Simulation summary

Compound	Space group	Functional	Result	measured
zinc-blende ZnSe	-	GGA-PBEsol	lattice constant a 5.641 Å; density 5.341 g/cm³; mean distance to the nearest neighbour 2.443 Å; mean distance from Se to its 4 nearest neighbours 2.443 Å	a = 5.653 Å (diamond-like), density = 5.26 g/cm³ (cubic)
Na2CdCl4	Pbam	SevenNet-l3i5 (machine-learned potential)	formation energy -1.54 eV per atom	-
monoclinic Ba₂BiTaO₆	-	r²SCAN	shortest distance between two atoms 1.999 Å	-
MgCdZn2O4	P3m1	MACE-MPA-0 (machine-learned potential)	volume 13.4 Å³ per atom	-